Simulation summary

PET-MAD-S 1.6 (machine-learned potential) run on GaAlO3 (Imma), at 9 GPa finished: cell volume per atom = 8.8 A^3/atom